Computed values

According to PBEsol, neutral vanadium on the Ac site in AcZn2VN4 (I-42m) (32-atom simulation cell) has a total spin moment m_s of the cell of 2 μB and a largest atomic spin magnetic moment of 1.196 μB.